Computed values

## AlNSc₂(31-1) surface (space group No. 15)
r2SCAN results
γ_surf: 1.32 J m⁻²

## Co₄GeMn₃(116) surface (space group No. 139)
r2SCAN results
γ_surf: 2.23 J m⁻²